| formula | space group | theory | result |
|---|---|---|---|
| As4La8PSe3 | R-3m | r²SCAN+rVV10 | orbital-resolved DOS at EF for La 5d (eV⁻¹ per La atom) 0.52; orbital-resolved DOS at EF for La 4f (eV⁻¹ per La atom) 0.084; orbital-resolved DOS at EF for As 4s (eV⁻¹ per As atom) 0.001; orbital-resolved DOS at EF for As 4p (eV⁻¹ per As atom) 0.072; orbital-resolved DOS at EF for P 3p (eV⁻¹ per P atom) 0.076; orbital-resolved DOS at EF for Se 4p (eV⁻¹ per Se atom) 0.052 |
| Au12Pd5Sr2 | R-3m | r2SCAN | orbital-resolved DOS at EF for Sr 4d (eV⁻¹ per Sr atom) 0.20; orbital-resolved DOS at EF for Pd 4d (eV⁻¹ per Pd atom) 0.37; orbital-resolved DOS at EF for Au 5d (eV⁻¹ per Au atom) 0.077 |
| RhPd3Sb2 | Ibam | r2SCAN | orbital-resolved DOS at EF for Rh 4d (eV⁻¹ per Rh atom) 0.53; orbital-resolved DOS at EF for Pd 4d (eV⁻¹ per Pd atom) 0.27; orbital-resolved DOS at EF for Sb 5s (eV⁻¹ per Sb atom) 0.043; orbital-resolved DOS at EF for Sb 5p (eV⁻¹ per Sb atom) 0.46 |
| AgInPdSc | F-43m | r2SCAN | orbital-resolved DOS at EF for Sc 3d (eV⁻¹ per Sc atom) 0.97; orbital-resolved DOS at EF for Pd 4d (eV⁻¹ per Pd atom) 0.24; orbital-resolved DOS at EF for Ag 4d (eV⁻¹ per Ag atom) 0.079; orbital-resolved DOS at EF for In 5s (eV⁻¹ per In atom) 0.032; orbital-resolved DOS at EF for In 5p (eV⁻¹ per In atom) 0.53 |
| YCuIn | P63/mmc | r2SCAN | orbital-resolved DOS at EF for Y 4d (eV⁻¹ per Y atom) 0.73; orbital-resolved DOS at EF for Cu 3d (eV⁻¹ per Cu atom) 0.13; orbital-resolved DOS at EF for In 5s (eV⁻¹ per In atom) 0.011; orbital-resolved DOS at EF for In 5p (eV⁻¹ per In atom) 0.50 |
| HfCo2Au | P4/mmm | r2SCAN | orbital-resolved DOS at EF for Hf 5d (eV⁻¹ per Hf atom) 0.071; orbital-resolved DOS at EF for Co 3d (eV⁻¹ per Co atom) 0.43; orbital-resolved DOS at EF for Au 5d (eV⁻¹ per Au atom) 0.048 |
| LaMg4Sr | F-43m | r2SCAN | orbital-resolved DOS at EF for Sr 4d (eV⁻¹ per Sr atom) 0.78; orbital-resolved DOS at EF for La 5d (eV⁻¹ per La atom) 1.26; orbital-resolved DOS at EF for La 4f (eV⁻¹ per La atom) 0.11 |
| AuSn3Te4 | R3m | r²SCAN+rVV10 | orbital-resolved DOS at EF for Au 5d (eV⁻¹ per Au atom) 0.24; orbital-resolved DOS at EF for Sn 5s (eV⁻¹ per Sn atom) 0.17; orbital-resolved DOS at EF for Sn 5p (eV⁻¹ per Sn atom) 0.091; orbital-resolved DOS at EF for Te 5s (eV⁻¹ per Te atom) 0.008; orbital-resolved DOS at EF for Te 5p (eV⁻¹ per Te atom) 0.44 |
| CaMgAg | C2/m | r2SCAN | orbital-resolved DOS at EF for Ca 3d (eV⁻¹ per Ca atom) 0.57; orbital-resolved DOS at EF for Ag 4d (eV⁻¹ per Ag atom) 0.028 |
| Co2Ge3Y3 | Cmcm | r2SCAN | orbital-resolved DOS at EF for Y 4d (eV⁻¹ per Y atom) 0.30; orbital-resolved DOS at EF for Co 3d (eV⁻¹ per Co atom) 0.51; orbital-resolved DOS at EF for Ge 4s (eV⁻¹ per Ge atom) 0.011; orbital-resolved DOS at EF for Ge 4p (eV⁻¹ per Ge atom) 0.16 |
| Ga5MnV6 | Cmmm | r2SCAN | orbital-resolved DOS at EF for V 3d (eV⁻¹ per V atom) 0.46; orbital-resolved DOS at EF for Mn 3d (eV⁻¹ per Mn atom) 0.51; orbital-resolved DOS at EF for Ga 4s (eV⁻¹ per Ga atom) 0.010; orbital-resolved DOS at EF for Ga 4p (eV⁻¹ per Ga atom) 0.096 |
| Ag2Ca6Rh | P-62m | r2SCAN | orbital-resolved DOS at EF for Ca 3d (eV⁻¹ per Ca atom) 0.32; orbital-resolved DOS at EF for Rh 4d (eV⁻¹ per Rh atom) 0.20; orbital-resolved DOS at EF for Ag 4d (eV⁻¹ per Ag atom) 0.018 |
| AuNiSn6 | R-3 | r2SCAN | orbital-resolved DOS at EF for Ni 3d (eV⁻¹ per Ni atom) 0.33; orbital-resolved DOS at EF for Au 5d (eV⁻¹ per Au atom) 0.067; orbital-resolved DOS at EF for Sn 5s (eV⁻¹ per Sn atom) 0.069; orbital-resolved DOS at EF for Sn 5p (eV⁻¹ per Sn atom) 0.40 |
| AgMgSc | P-62m | r2SCAN | orbital-resolved DOS at EF for Sc 3d (eV⁻¹ per Sc atom) 1.53; orbital-resolved DOS at EF for Ag 4d (eV⁻¹ per Ag atom) 0.044 |
| Ca4N4Se | Pnma | r2SCAN | orbital-resolved DOS at EF for Ca 3d (eV⁻¹ per Ca atom) 0.17; orbital-resolved DOS at EF for N 2p (eV⁻¹ per N atom) 0.61; orbital-resolved DOS at EF for Se 4p (eV⁻¹ per Se atom) 0.043 |
| MnCoAs2 | P-3m1 | r2SCAN | orbital-resolved DOS at EF for Mn 3d (eV⁻¹ per Mn atom) 0.22; orbital-resolved DOS at EF for Co 3d (eV⁻¹ per Co atom) 0.37; orbital-resolved DOS at EF for As 4s (eV⁻¹ per As atom) 0.039; orbital-resolved DOS at EF for As 4p (eV⁻¹ per As atom) 0.26 |